When S at a vacancy trap on the Ru sublattice of Al1 Ru1 in Pm-3m (S coordinated by 7 Ru and 4 Al, one Al displaced from its lattice site onto the Ru sublattice) is calculated with DFT-r2SCAN, the shortest S-Ru distance is 2.28 Å, the shortest S-Al distance is 2.86 Å and the distance of S from the nearest ideal Al site (a vacated one) is 0.26 Å.